{"formula": "Nd4SmTbTa2N8", "sg": "C2/m", "case": "(241) surface", "xc": "r2SCAN", "remark": "on (241)", "energy barrier for dissociating gaseous NH3 on the surface (r²SCAN) [eV]": 0.00}
{"formula": "Ni2HfGa", "sg": "Fm-3m", "case": "(110) surface", "xc": "r2SCAN", "remark": "on (110), with the saddle 0.57 eV below the gas", "energy barrier for dissociating gaseous NH3 on the surface (r²SCAN) [eV]": 0.00}